Simulation summary

At the rev-vdW-DF2 level, the reaction CH3OH* → CH3* + OH* on Rh(111) precovered with 1.9 (MeCp) per nm² (1.57 nm² cell) (remark: not checked against measurements) shows a ΔE_rxn (species adsorbed separately) of -0.22 eV.